Computed values

## ordered AlAs$_{0.75}$P$_{0.25}$ (space group P$\bar{4}$3m)
PBEsol results
hole effective mass (harmonic mean over directions): 0.260 m₀
shear modulus (VRH average): 40.97 GPa
polycrystalline Young's modulus (Hill): 104.2 GPa
highest Γ-point phonon frequency of the simulation cell: 394.9 cm^-1
AlAs–AlP mixing energy (F$\bar{4}$3m endmembers as reference): 5.049 meV per atom
Voigt-Reuss-Hill Poisson ratio ν$_{VRH}$: 0.271

## YInSc$_{3}$N$_{5}$ (space group Cm)
PBEsol results
hole effective mass (harmonic mean over directions): 0.533 m₀
Y$_{2}$Sc$_{3}$N$_{5}$–In$_{2}$Sc$_{3}$N$_{5}$ mixing energy (C2/m endmembers as reference): -3.073 meV per atom

## AlSiGeTaO$_{8}$ (space group I$\bar{4}$m2)
LDA results
remark: doubtful
hole effective mass (harmonic mean over directions): 1.396 m₀

## Hf2TiSnO8 (space group P2)
r²SCAN results
remark: doubtful
hole effective mass (harmonic mean over directions): 4.078 m₀